## cubic NiAl (nickel monoaluminide) in Pm-3m, no. 221, Li dissolved, chemical potentials bounded by the elemental phases or spontaneous vacancy formation, competing compounds not considered
PBEsol on r²SCAN geometries results
remark: the same calculation in r2SCAN missed its lab check; this route is in doubt
equilibrium activation energy Q for diffusion via Ni vacancies in the Ni-rich limit, measured from its lowest-energy site: 5.01 eV
equilibrium activation energy Q for diffusion via Al vacancies in the Ni-rich limit, measured from its lowest-energy site: 2.96 eV
equilibrium activation energy Q for diffusion via Ni vacancies in the Al-rich limit, measured from its lowest-energy site: 2.65 eV
equilibrium activation energy Q for diffusion via Al vacancies in the Al-rich limit, measured from its lowest-energy site: 5.08 eV